Al<sub>2</sub>In<sub>3</sub>NAs<sub>4</sub> (space group R3m) by PBEsol → cell parameter a 4.027 Å, cell length c 49.86 Å, density 5.066 g/cm3, nearest-neighbor distance averaged over all atoms 2.409 Å